DFT results

At the r2SCAN level, dibismuth tetroxide(201̄) surface (C2/c, monoclinic) (terminated by half a layer of Bi, with 2 O beneath, from the bulk band edges) shows a surface EA of 3.83 eV.